At the r²SCAN level, Tl2AcMnO6 [P1] shows an effective mass mn* for electrons 11° away from the c axis of 0.42 m_0, a me* at 13° from [1−1−1] of 0.45 m_0 and an electron effective mass at 20° from the normal to the ac plane of 0.56 m_0.
According to r²SCAN, La2MnZnN [P4/mmm] has a free-carrier plasma frequency of 2.72 eV, a root mean square (RMS) electron velocity on the Fermi surface of 4.67 ×10⁵ m/s, a λ × ρ0 of 32.2 ×10⁻¹⁶ Ω m², a minimum plasma frequency of 2.32 eV, a ħω_p (max) of 2.90 eV and a figure of merit ρλ along the optimal transport axis of 28.5 ×10⁻¹⁶ Ω m².
According to r²SCAN, Cu5AuZn6 [Cmmm] has a Cu 3d projected DOS at the Fermi level (states/eV per Cu atom) of 0.067, an Au 5d projected DOS at the Fermi level (states/eV per Au atom) of 0.057 and a Zn 3d projected DOS at the Fermi level (states/eV per Zn atom) of 0.006.
According to r²SCAN, Ti2NiB2 [Cmmm] has an optical reflectivity R at 450 nm of 50 %, an optical reflectivity R at 550 nm of 50 %, an optical reflectivity R at 633 nm of 47 % and an optical reflectivity R at 650 nm of 46 %.
According to r²SCAN, ZrMoGa [Imma] has a Zr 4d projected DOS at the Fermi level (states/eV per Zr atom) of 1.11, a Mo 4d projected DOS at the Fermi level (states/eV per Mo atom) of 0.72, a Ga 4s projected DOS at the Fermi level (states/eV per Ga atom) of 0.013 and a Ga 4p projected DOS at the Fermi level (states/eV per Ga atom) of 0.15.
At the r2SCAN+U level, NaLiMnO3 [C2/m] shows a net magnetization of 0.50 μB per atom.
At the r²SCAN level, SrPaNbO6 [P-31c] shows a splitting of the top two valence bands of 0.01 eV.
At the r²SCAN level, Ti4AuIn [Cmmm] shows a CIELAB lightness L* of 81, a colour parameter a* of -1, a yellowness (b*) of 6 and a metric chroma C*ab of 6.
At the r2SCAN+rVV10 level, C20H24N2 [P-1] shows an elastic modulus c45 of -1.7 GPa, an elastic modulus c46 of 2.2 GPa and an elastic modulus c56 of -1.4 GPa.
At the r2SCAN+rVV10 level, C12H12Na2O14Rb2 [P-1] shows a nearest-neighbour bond length d(H–O) of 0.98 Å, a nearest-neighbour bond length d(H–C) of 1.09 Å, a nearest-neighbour bond length d(C–O) of 1.23 Å, a nearest-neighbour bond length d(Na–O) of 2.30 Å and a nearest-neighbour bond length d(Rb–O) of 2.79 Å.
At the r2SCAN+rVV10 shifted to the HSE06 gap level, C14H18Cl2N6O6Pd [P-1] shows a refractive index in the long-wavelength limit of 1.78, an ε_inf of 3.18, a n(589 nm) of 1.84, a long-wavelength birefringence of 0.264, a birefringence (λ = 589 nm) of 0.299 and an Abbe number (νd) of 18.
According to r²SCAN, YMgRh4Sb2 [R-3m] has a free-carrier plasma energy without interband screening of 4.11 eV, a smallest eigenvalue of the unscreened plasma frequency tensor of 3.70 eV, a lowest-energy plasmon of 17.62 eV, a Q_LSP (−ε′/ε″) at 633 nm of 0.00, a total solar absorptance of an opaque surface of 45 % and a VLT (10 nm film) of 30 %.
At the r²SCAN level, Sr2Pd3Zn4Al [P-4m2] shows an E_form of -0.50 eV per atom.
According to r²SCAN, Mo6Fe7 [R-3m] has a largest local spin moment inside an integration sphere of 2.71 Bohr magnetons.
At the r2SCAN+rVV10 level, La14CSb8O7 [P4bm] shows an electric field gradient (EFG) Vzz at carbon nuclei of 0.36 ×10²¹ V/m² and a (Vxx − Vyy)/Vzz at the C site of 0.00.
At the r²SCAN level, pyrite-type CdS2 shows an average Bader volume of Cd of 16.9 Å³ and an average Bader volume of S of 23.5 Å³.